Computed values

r2SCAN+rVV10 predicts that trigonal Nb2CuSe4 (P3m1) has a calculated band gap of 0.0 eV.

HSE predicts that K4PaNb3O12 (Im-3m) has a calculated band gap of 3.5 eV.